First-principles data

According to DFT-HSE06, the Zr–Zn complex (Zr_Al–Zn_Al) in alpha-alumina in R-3c (charge +1, spin 1/2, about C1 symmetry) has a total spin population on the Al atoms of -0.02 electrons, a total spin population on the O atoms of 1.00 electrons, a total spin population on the Zn atoms of 0.02 electrons and a total spin population on the Zr atoms of 0.00 electrons.